Crystal	Case	Functional	Minimum Mo–O distance between central atom and ligand [Å]	Longest Mo(center)–O(ligand) distance [Å]	d(Mo–Cl) [Å]	Cl-Mo-O bond angle (min.) [deg]	θ_max(Cl–Mo–O) [deg]	Smallest angle between two Mo–O bonds at the same Mo atom [deg]
gaseous MoO2Cl(OiPr)⁻	doublet, anion of: chloro(isopropoxo)dioxomolybdenum	ωB97X-D3(BJ)	1.709	1.946	2.378	92	113	109